Calculations on the (10-11) hexagonal close-packed nickel surface (3.7 Å thick) with DFT-r2SCAN (remark: doubtful: it includes the strain energy of another functional's geometry) yield a surface energy σ of 2.21 J m⁻². In experiments on Ni (Fm-3m), the mean surface energy is 1.9 J/m² (solid-vapour, near melting point).